1. Tl4PbSe3 (I4/mcm): r²SCAN+rVV10 mean Tl Bader volume 27.1 Å³, mean Pb Bader volume 25.2 Å³, mean Se Bader volume 30.7 Å³
2. CaGeBr4 (C2/m, monoclinic): r²SCAN+rVV10 mean Ca Bader volume 13.6 Å³, mean Ge Bader volume 17.8 Å³, mean Br Bader volume 37.9 Å³
3. K3AlTe3 (P21/c, monoclinic): r²SCAN+rVV10 mean K Bader volume 23.9 Å³, mean Al Bader volume 8.2 Å³, mean Te Bader volume 59.5 Å³
4. Ba2CePtO6 (Fm-3m, cubic): r2SCAN mean Ba Bader volume 22.8 Å³, mean Ce Bader volume 14.7 Å³, mean Pt Bader volume 12.1 Å³, mean O Bader volume 12.9 Å³
5. US4Cl (P-1, triclinic): r²SCAN+rVV10 mean U Bader volume 17.4 Å³, mean S Bader volume 24.7 Å³, mean Cl Bader volume 24.5 Å³
6. Ca3MgO4 (P4/mmm): r2SCAN mean Ca Bader volume 11.2 Å³, mean Mg Bader volume 5.4 Å³, mean O Bader volume 15.9 Å³
7. Rb4CdU3O12 (Im-3m, cubic): r2SCAN mean Rb Bader volume 22.4 Å³, mean Cd Bader volume 15.3 Å³, mean U Bader volume 14.1 Å³, mean O Bader volume 14.6 Å³
8. PdCuAg (C2/m, monoclinic): r2SCAN mean Pd Bader volume 16.3 Å³, mean Cu Bader volume 11.9 Å³, mean Ag Bader volume 15.6 Å³
9. W2RhPt5 (Amm2, orthorhombic): r2SCAN mean W Bader volume 12.7 Å³, mean Rh Bader volume 14.3 Å³, mean Pt Bader volume 16.2 Å³
10. Ba2Mg3In4 (Cmce): r2SCAN mean Ba Bader volume 30.3 Å³, mean Mg Bader volume 11.7 Å³, mean In Bader volume 43.0 Å³
11. FeNiPd (I4mm, tetragonal): r2SCAN mean Fe Bader volume 10.8 Å³, mean Ni Bader volume 11.7 Å³, mean Pd Bader volume 15.3 Å³
12. Mg5Pt4Sn (P4/mmm, tetragonal): r2SCAN mean Mg Bader volume 5.5 Å³, mean Pt Bader volume 27.2 Å³, mean Sn Bader volume 33.1 Å³
13. Zr2SeS3 (Pmn21): r²SCAN+rVV10 mean Zr Bader volume 12.5 Å³, mean Se Bader volume 31.7 Å³, mean S Bader volume 28.9 Å³
14. Sc2PdZn6 (C2/m, monoclinic): r2SCAN mean Sc Bader volume 12.2 Å³, mean Pd Bader volume 22.1 Å³, mean Zn Bader volume 16.5 Å³
15. LiErO2 (I41/amd): r2SCAN mean Li Bader volume 3.6 Å³, mean Er Bader volume 12.4 Å³, mean O Bader volume 16.5 Å³
16. YCrNpO6 (P-31c, trigonal): r²SCAN+U mean Y Bader volume 12.9 Å³, mean Cr Bader volume 7.7 Å³, mean Np Bader volume 14.0 Å³, mean O Bader volume 13.8 Å³
17. NaYb(CO3)2 (Pmc21, orthorhombic): r2SCAN mean Na Bader volume 7.4 Å³, mean Yb Bader volume 12.4 Å³, mean C Bader volume 3.2 Å³, mean O Bader volume 13.5 Å³
18. Y2AlF9 (P-3m1, trigonal): r2SCAN mean Y Bader volume 12.6 Å³, mean Al Bader volume 3.0 Å³, mean F Bader volume 17.1 Å³
19. BaRu3Sn6 (Cmcm, orthorhombic): r2SCAN mean Ba Bader volume 28.8 Å³, mean Ru Bader volume 19.5 Å³, mean Sn Bader volume 25.4 Å³
20. Sr6Ag2Ga (Fmmm, orthorhombic): r2SCAN mean Sr Bader volume 30.5 Å³, mean Ag Bader volume 52.2 Å³, mean Ga Bader volume 51.8 Å³
21. CmH2Br (R-3m, rhombohedral): r²SCAN+rVV10 average Bader volume of Cm 18.2 Å³, mean H Bader volume 7.5 Å³, mean Br Bader volume 32.9 Å³
22. La8MgHf4O20 (Pm, monoclinic): r2SCAN mean La Bader volume 18.9 Å³, mean Mg Bader volume 14.8 Å³, mean Hf Bader volume 12.3 Å³, mean O Bader volume 15.8 Å³
23. RuRhP (F-43m, cubic): r2SCAN mean Ru Bader volume 14.9 Å³, mean Rh Bader volume 15.2 Å³, mean P Bader volume 11.8 Å³
24. CaZn5Ga7 (Imm2, orthorhombic): r2SCAN mean Ca Bader volume 14.3 Å³, mean Zn Bader volume 15.4 Å³, mean Ga Bader volume 18.7 Å³